{"compound": "monoclinic TiGeO4", "space_group": "P2_1/c", "method": "PBEsol", "energy relative to the I-4m2 structure [meV/atom]": 1.00}